First-principles data

When the band of the less bonded S-H stretch of hydrogen-bonded SH2 bonded to Zn (one mode per cell) at the reacting site before the step S-H* + HfCl4 → S-HfCl3* + HCl on zinc-blende ZnS(110) with 1 ML of H2S (one per surface Zn), one-third dissociated into SH and H (1.2 nm² cell) is calculated with PBEsol, the harmonic wavenumber is 2205 cm-1.

We ran PBEsol at r2SCAN's lattice on Al on Si's site next to B on Si's site in 3C-SiC (F-43m) (3C polytype, charge -1, Cs symmetry, local vibrational mode: the highest of 2, mainly a stretch of C-B, in a phonon gap) (remark: its lab check passed, but had no case like this) and found that its harmonic wavenumber is 704 cm-1.

When N on O's site next to P on Si's site in HfSiO4 (I41/amd) (charge +1, Cs symmetry, local vibrational mode: the only one) is calculated with RPBE at r2SCAN's lattice (remark: its lab check passed, but had no case like this; may lie within the host's longitudinal optical band), the harmonic wavenumber is 1114 cm-1.

When a gain peak (mostly the Si-H stretch of SiH2 bonded to two O; the lower in wavenumber of 2 such) in the infrared difference spectrum (after less before, reacting groups only, field normal to the surface, 20 cm-1 line width) of the step O-H* + O-SiH3* → (O)2SiH2* + H2 (earlier: SiH3(NiPr2) binds at O-H and loses NiPr2 as HNiPr2) on amorphous InGaZnO4 with 6.9 OH per nm² (1.2 nm² cell) is calculated with r2SCAN+rVV10 (remark: such values missed their lab check in r2SCAN+rVV10; one small patch, and a learned potential made the glass; the product may have lower forms), the harmonic wavenumber is 2111 cm-1.

We ran r2SCAN+rVV10 on the band of the C-C stretch of CH bonded to two C and Ru (mixed with the skeletal bend at Ru bonded to two C and 9 Ru; the 2nd highest in wavenumber of 3 such; one mode per cell) at the reacting site before the step C5H5* → C5H4* + H* (earlier: Cp is adsorbed alone) on Ru(0001) with no preadsorbed species (1.0 nm² cell) (remark: such values missed their lab check in r2SCAN+rVV10) and found that its harmonic wavenumber is 1000 cm-1 and its harmonic wavenumber with D in place of H is 958 cm-1.

When the band of the antisymmetric C-H stretch of CH3 bonded to Si (2 modes per cell) at the reacting site after the step SiH3CH3(g) → SiH2CH3* + H* (at the two atoms of one dimer (bare Ge and bare Ge)) on bare Ge(001) slab with the (2×1) reconstruction (2.6 nm² cell) is calculated with rev-vdW-DF2 (remark: the product may have lower forms), the harmonic wavenumber (intensity-weighted mean) is 3009 cm-1.

We ran r2SCAN on Sn(In)–H(i) in zinc-blende indium monophosphide (F-43m) (charge 0, C3v symmetry, local vibrational mode: the 3rd highest of 4, mostly of atoms other than the defect's H, 2-fold degenerate) (remark: may lie within the host's longitudinal optical band) and found that its harmonic wavenumber is 354 cm-1 and its harmonic wavenumber (64-site cell, one k-point) is 352 cm-1.

We ran r2SCAN+rVV10 on the band of the antisymmetric deformation of CH3 bonded to C (2 modes per cell) at the reacting site before the step O-Ru(EtCp)* + N2H4 → O-Ru(NHNH2)* + EtCpH (earlier: Ru(EtCp)(dmpd) binds at O-H and loses dmpd as Hdmpd; dmpd = 2,4-dimethylpentadienyl) on α-cristobalite SiO2(101) slab bearing 4.9 single silanols (≡Si-OH) per square nanometer of surface (1.6 nm² cell) (remark: such values missed their lab check in r2SCAN+rVV10) and found that its harmonic wavenumber (intensity-weighted mean) is 1496 cm-1 and its harmonic wavenumber with D in place of H is 1069 cm-1.

We ran r2SCAN+rVV10 on the band of the symmetric N-H stretch of weakly hydrogen-bonded NH2 bonded to Si (5 modes per cell) at the reacting site before the step Ru(dmbd)(CO)3 → Ru(dmbd)(CO)2* + CO (dmbd = 2,3-dimethylbutadiene) on β-Si3N4(0001) with 6.0 NH2 and 6.0 NH per nm² (1.5 nm² cell) (remark: such values missed their lab check in r2SCAN+rVV10) and found that its harmonic wavenumber (intensity-weighted mean) is 3498 cm-1 and its harmonic wavenumber with D in place of H is 2529 cm-1.

We ran PBEsol on the band of the umbrella of CH3 bonded to N (mixed with the antisymmetric deformation of CH3 bonded to Si; 2 modes per cell) at the reacting site after the step SiMe3(NMe2) → SiMe3* + NMe2* on Ag(111) with no preadsorbed species (1.2 nm² cell) (remark: such values missed their lab check in r2SCAN+rVV10; the product may have lower forms) and found that its harmonic wavenumber (intensity-weighted mean) is 1366 cm-1.

We ran PBEsol on the band of the Si-Cl stretch of Cl bonded to Si (one mode per cell) at the reacting site after the step SiHCl3(g) → SiHCl2* + Cl* (at the two atoms of one dimer (bare Si and bare Si)) on Si(001)-(2×1) slab with the remaining surface sites passivated by chlorine (2.4 nm² cell) (remark: the product may have lower forms) and found that its harmonic wavenumber is 525 cm-1.

We ran r2SCAN+rVV10 on the band of the antisymmetric Al-O stretch of O bonded to three Al and Hf (mixed with the motion of the slab's own bonds; one mode per cell) at the reacting site after the step O-H* + HfCl4 → O-HfCl3* + HCl on amorphous Al2O3 with 7.2 OH per nm² (1.1 nm² cell) (remark: such values missed their lab check in r2SCAN+rVV10; one small patch, and a learned potential made the glass; other bonds also changed, which the equation doesn't show; the product may have lower forms) and found that its harmonic wavenumber is 762 cm-1 and its harmonic wavenumber with D in place of H is 767 cm-1.

We ran rev-vdW-DF2 on the band of the antisymmetric deformation of CH3 bonded to Si (6 modes per cell) at the reacting site after the step O-H* + SiMe3(NMe2) → O-SiMe3* + HNMe2 on hydroxylated (0001) face of La2O3 in the hexagonal phase with an areal density of 10.0 OH per nm² (1.2 nm² cell) (remark: such values missed their lab check in r2SCAN+rVV10; one of several forms of this termination; the product may have lower forms) and found that its harmonic wavenumber (intensity-weighted mean) is 1404 cm-1.

We ran r2SCAN on P(Si)–P(Si) in sinoite (disilicon dinitride oxide) (charge -2, C1 symmetry, local vibrational mode: the highest of 2, mainly a stretch of N-P) (remark: its lab check passed, but had no case like this) and found that its harmonic wavenumber is 1329 cm-1 and its harmonic wavenumber (¹⁵N in place of ¹⁴N at an N 1.53 Å from the defect's P) is 1297 cm-1.

We ran r2SCAN+rVV10 on the band of the Hf-O stretch of O bonded to two Hf and Ru (mixed with the antisymmetric Hf-O stretch of O bonded to three Hf and Ru; Ru-O stretch of O bonded to two Hf and Ru; the higher in wavenumber of 2 such; one mode per cell) at the reacting site after the step O-H* + RuCp2 → O-Ru(C5H5)* + CpH on hydroxylated monoclinic HfO2(-111) with terminal and bridging OH densities of 2.3 and 2.3 nm⁻² respectively (1.3 nm² cell) (remark: such values missed their lab check in r2SCAN+rVV10; the product may have lower forms; less sure, as it couples to atoms that were held) and found that its harmonic wavenumber is 578 cm-1 and its harmonic wavenumber with D in place of H is 578 cm-1.

We ran PBEsol on the band of the bend of SiH bonded to Cl and two Ir (the higher in wavenumber of 2 such; one mode per cell) at the reacting site before the step SiH2Cl* → SiH2* + Cl* (earlier: SiH2Cl2 dissociates at its bond to Cl) on Ir(111) with no preadsorbed species (1.0 nm² cell) (remark: such values missed their lab check in r2SCAN+rVV10; one H had left the Si atom beforehand, which the equation doesn't show) and found that its harmonic wavenumber is 703 cm-1.

When the band of the symmetric C-H stretch of CH3 bonded to Si (3 modes per cell) at the reacting site after the step O-H* + SiMe3(NMe2) → O-SiMe3* + HNMe2 on hydroxylated (111) facet of bixbyite-structured Y2O3 with 3.1 bridged OH groups/nm² (1.9 nm² cell) is calculated with r2SCAN+rVV10 (remark: such values missed their lab check in r2SCAN+rVV10; the product may have lower forms), the harmonic wavenumber (intensity-weighted mean) is 2968 cm-1, the anharmonic wavenumber (Morse estimate) is 2838 cm-1 and the harmonic wavenumber with D in place of H is 2134 cm-1.

We ran RPBE at r2SCAN's lattice on Al(Ge)–N(O) in alpha-quartz germanium(IV) oxide (P3_121) (charge +1, C1 symmetry, local vibrational mode: the 2nd highest of 5 found about its light atoms, in a phonon gap) (remark: its lab check passed, but had no case like this) and found that its harmonic wavenumber is 687 cm-1.

We ran RPBE at r2SCAN's lattice on O(N)–H(i) in boron nitride (F-43m) (charge 0, C3v symmetry, local vibrational mode: the 2nd highest of 2, a bend or wag of H across its bond to B, 2-fold degenerate) and found that its harmonic wavenumber is 1875 cm-1.

When a gain peak (mostly the antisymmetric C-H stretch of CH3 bonded to Si) in the infrared difference spectrum (after less before, reacting groups only, field normal to the surface, 20 cm-1 line width) of the step SiMe3(NMe2) → SiMe3* + NMe2* on pristine m-ZrO2(-111) surface (1.3 nm² cell) is calculated with r2SCAN+rVV10 (remark: such values missed their lab check in r2SCAN+rVV10; the product may have lower forms), the harmonic wavenumber is 3086 cm-1.

We ran RPBE at r2SCAN's lattice on La(Zr)–H(i) in hafnium zirconate (Pc) (polar orthorhombic phase, Hf and Zr in alternate (001) planes, charge 0, C1 symmetry, local vibrational mode: the 2nd highest of 2, a bend or wag of H across its bond to O) and found that its harmonic wavenumber is 908 cm-1.

When O on S's site in 2H-MoS2 (P63/mmc) (2H polytype, at the measured lattice, charge 0, C3v symmetry, local vibrational mode: the 2nd highest of 3, 2-fold degenerate) is calculated with PBEsol (remark: may lie within the host's longitudinal optical band), the harmonic wavenumber is 483 cm-1.

We ran r2SCAN+rVV10 on the band of the rock of CH3 bonded to N (the highest in wavenumber of 4 such; one mode per cell) at the reacting site after the step SiMe3(NMe2) → SiMe3* + NMe2* on Mo(110) with no preadsorbed species (1.1 nm² cell) (remark: such values missed their lab check in r2SCAN+rVV10; the product may have lower forms) and found that its harmonic wavenumber is 1195 cm-1 and its harmonic wavenumber with D in place of H is 1059 cm-1.

We ran RPBE at r2SCAN's lattice on Ga on In's site next to interstitial O in bixbyite In2O3 (Ia-3) (charge +1, C1 symmetry, local vibrational mode: the only one, mainly a stretch of O-O) (remark: its lab check passed, but had no case like this) and found that its harmonic wavenumber is 982 cm-1.